Simulation summary

At the HSE06 on r2SCAN geometries level, an In atom (neighbours O at 2.03, 2.06, 2.18, 2.19 and 2.58 Å; nearest metal In at 3.18 Å; 2.13 Å from the defect) at an O vacancy with one H 3.6 Å away (charge 0; as H on metal; the missing O was bonded to 1 In, 1 Ga and 1 Zn; the metals nearest to the vacant site are In at 1.9 Å, In at 2.0 Å, In at 2.1 Å, In at 3.3 Å and In at 3.8 Å) in In-Ga-Zn oxide (amorphous, 2:1:2 metal atomic ratio) (remark: a learned potential made the glass; this form is never the stable one in HSE06) shows a s-projected atomic spin population (PAW sphere) of 0.007 electrons, a p-projected spin density integrated over the atomic PAW sphere of 0.006 electrons and a d component of the site-projected spin magnetisation (PAW sphere) of 0.003 electrons.